Simulation summary

compound & symmetry & theory & remark & ΔE$_{mix}$ vs. P4/nmm MgAgBi and P4/nmm MgAgSb [meV per atom] \\
\hline
Mg$_{2}$Ag$_{2}$BiSb & Imma & DFT (LDA) & doubtful: it includes the strain energy of another functional's geometry & 5.168 \\